amorphous Si3N4 film surface with NH2 and NH site densities of 4.3 and 4.3 nm⁻², respectively, reaction NH2* + Si(nBu)(OH)3 → C4H11O3Si* + NH3 (Si(nBu)(OH)3 = butyltrihydroxysilane), 1.16 nm² supercell; rev-vdW-DF2//r2SCAN+rVV10 (remark: r2SCAN+rVV10 missed its lab check on barriers; its edge-sharing tetrahedra may be unusually reactive; one patch of a glass that a learned potential made; the slab has a lower form); reaction barrier from the adsorbed state 1.02 eV; transition-state level, with the zero of energy at the separated reactants -0.30 eV
OSG network (SiCOH) of composition Si30C10O55H30 with a third as many CH3 groups as silicon atoms, reaction Si-O + HCl → Si-Cl + H-O of one molecule with one Si-O bond, bond with min. E_TS among those tested; rev-vdW-DF2 on r2SCAN+rVV10 geometries (remark: barely checked against measurements; the glass is a bond-switching model; probably about 0.2 eV too low, to judge by coupled cluster on molecules); activation energy relative to the molecule's lowest-energy state next to the bond 1.20 eV
α-cristobalite SiO2(101) slab terminated by 4.9 single Si–OH groups per nm² of surface, etch step (*O)SiF3 + H2(g) → *OH + SiHF3(g) (H2 breaking the last Si-O back bond; once the site has reacted with 2 HF), 1.63 nm² surface cell; r2SCAN+rVV10 (remark: this method missed its lab check on barriers); activation energy E_a with respect to the adsorbed reactant state 2.23 eV; transition-state energy minus the sum of the isolated reactant energies 2.16 eV; reverse barrier height measured from the adsorbed product state 1.21 eV; effective barrier (largest energy rise from an earlier to a later state along the pathway, including desorption) 2.23 eV
Si(111) capped by a monolayer of H, one on each topmost Si, etch step (*Si)2SiCl2 + HCl(g) → (*Si)SiCl3 + *SiH (HCl breaking the Si-Si back bond; once the site has reacted with 1 HCl), 1.15 nm² surface cell; r2SCAN+rVV10 (remark: this method missed its lab check on barriers); energy barrier from the adsorbed state 1.70 eV; relative energy of the transition state, with the separated reactants as zero 1.50 eV; reverse activation barrier, E_a,rev 1.96 eV
Si0.5Ge0.5(100)-(2×1), with one H on each dimer atom, reaction Si-H* + Hf(NMe2)4 → Si-Hf(NMe2)3* + HNMe2 (ligand exchange on a hydrogen-ended surface), 1.22 nm² cell; r2SCAN+rVV10 (remark: not checked against measurements; a lower path may exist; one random arrangement of the alloy); energy barrier measured from the adsorbed state 0.54 eV; ΔE‡ measured from the infinitely separated reactants -0.15 eV; activation energy of the reverse reaction starting from the adsorbed products 0.32 eV; overall reaction barrier, maximum energy rise from any state to a subsequent state, including product desorption 0.54 eV
H-covered Ge(100)-(2×1) at 1 ML (one H per dimer atom), reaction Ge-H* + BCl3 → Ge-BCl2* + HCl (ligand exchange on a hydrogen-ended surface), 1.28 nm² surface cell; rev-vdW-DF2//r2SCAN+rVV10 (remark: not checked against measurements); energy barrier measured from the adsorbed state 1.30 eV; ΔE‡ measured from the infinitely separated reactants 1.01 eV; activation energy of the reverse reaction starting from the adsorbed products 0.71 eV; overall reaction barrier, maximum energy rise from any state to a subsequent state, including product desorption 1.30 eV
O-covered Mo(110) (3.6 O atoms per nm² on the terrace), etch step *MoO + *O → MoO2(g) (the Mo is an adatom, and takes O from the terrace), 1.12 nm² surface cell; RPBE//r2SCAN+rVV10 (remark: not checked against measurements); activation barrier 0.33 eV; E_a,rev (from the adsorbed products) 0.44 eV
clean Ge(001)-2×1, reaction PH3(g) → PH2* + H* (dissociative adsorption; PH2 goes to the Ge atom and H to the Sn atom) at neighbouring atoms of two dimers in one row (bare Ge and bare Sn), 2.56 nm² cell; r2SCAN+rVV10 (remark: this method missed its lab check on barriers); energy barrier measured from the adsorbed state 0.82 eV; ΔE‡ measured from the infinitely separated reactants -0.20 eV; barrier for the reverse reaction 0.74 eV
aminated m-HfO2(001) (3.8 bridging NH2/nm², 3.8 bridging OH/nm²), etch step *Hf + *OH + HF(g) + NH3(g) → *Hf-F + H2O(g) + NH3(g) (HF turning OH into H2O, with NH3 as the proton's relay), 1.06 nm² surface cell; ωB97M-V//r2SCAN+rVV10 (remark: not checked against measurements; the barrier may be largely the molecule's release from another site; the surface is metastable, as it has a lower form); energy barrier from the adsorbed state 0.68 eV; relative energy of the transition state, with the separated reactants as zero -1.07 eV
4H-SiC(000-1) with single-bilayer steps and hydrogen passivation everywhere but the reaction site, reaction SiH2(g) + CH3* → CH2(SiH3)* (insertion in a surface bond) at a surface Si atom at a step's edge, H on an adjacent Si, 2.62 nm² surface cell; RPBE//r2SCAN+rVV10 (remark: not checked against measurements); energy barrier measured from the adsorbed state 0.94 eV; barrier for the reverse reaction 2.82 eV
BPSG dielectric containing three boron and two phosphorus atoms per 14 silicon atoms (represented by Si28B6P4O75), reaction Si-O + NH3 → Si-NH2 + H-O of one molecule with one Si-O bond, at one 1.66 Å bond in a linkage with Si–O–P angle 123°, chosen for a low saddle-point energy, nearest neighbours 4 O for the attacked Si and 1 P plus 1 Si for the leaving O; r2SCAN on r2SCAN+rVV10 geometries (remark: barely checked against measurements; the glass is a bond-switching model; other bonds change too; probably about 0.2 eV too low, to judge by coupled cluster on molecules); activation energy relative to the molecule's lowest-energy state next to the bond 0.81 eV
hydroxylated monoclinic ZrO2(-111), with 4.5 bridging OH per nm², reaction O-H* + MoO2Br2 → O-MoO2Br* + HBr, 1.33 nm² cell; HSE06-D3(BJ)//r2SCAN+rVV10 (remark: r2SCAN+rVV10 missed its lab check on barriers; includes a rearrangement of the surface; the adsorbed molecule has a nearly broken bond); reaction barrier from the adsorbed state 0.66 eV
amorphous InGaZnO4 with a surface OH concentration of 6.9 per nm², reaction O-BCl2* + H2O → O-BCl(OH)* + HCl (co-reactant's ligand exchange; following O-H* + BCl3 → O-BCl2* + HCl; the grafted B is bonded to one O and one OH of the surface), 1.16 nm² surface cell; ωB97M-V//r2SCAN+rVV10 (remark: r2SCAN+rVV10 missed its lab check on barriers; one patch of a glass that a learned potential made; the barrier may be largely the molecule's release from another site; the saddle covers only part of the step; the saddle may be that of another motion); energy barrier measured from the adsorbed state 0.49 eV; ΔE‡ measured from the infinitely separated reactants -0.53 eV; overall reaction barrier, maximum energy rise from any state to a subsequent state, including product desorption 1.02 eV
clean Cu(111) surface, reaction triazole → C2H2N3* + H* (by N-H scission; triazole = 1,2,4-triazole), 0.88 nm² supercell; r2SCAN+rVV10 (remark: this method missed its lab check on barriers); reaction barrier from the adsorbed state 0.99 eV; transition-state level, with the zero of energy at the separated reactants 0.03 eV
TiN(111) surface with a full O monolayer at bulk-continuation N sites, one in three O present as O-H, reaction O-H* + Ru(EtCp)(NC4H4) → O-Ru(NC4H4)* + EtCpH (Ru(EtCp)(NC4H4) = (ethylcyclopentadienyl)(pyrrolyl)ruthenium), 0.93 nm² supercell; rev-vdW-DF2//r2SCAN+rVV10 (remark: r2SCAN+rVV10 missed its lab check on barriers; the path was followed in a higher electronic state); reaction barrier from the adsorbed state 2.41 eV; transition-state level, with the zero of energy at the separated reactants 1.18 eV
hydroxylated wurtzite ZnO(0001), with 5.6 bridging OH per nm², reaction O-H* + Hf(NMe2)4 → O-Hf(NMe2)3* + HNMe2 (first ligand exchange), 1.08 nm² cell; r2SCAN+rVV10 (remark: this method missed its lab check on barriers; the polar slab has an unscreened field); energy barrier measured from the adsorbed state 0.18 eV; ΔE‡ measured from the infinitely separated reactants -2.74 eV; activation energy of the reverse reaction starting from the adsorbed products 0.72 eV; overall reaction barrier, maximum energy rise from any state to a subsequent state, including product desorption 0.41 eV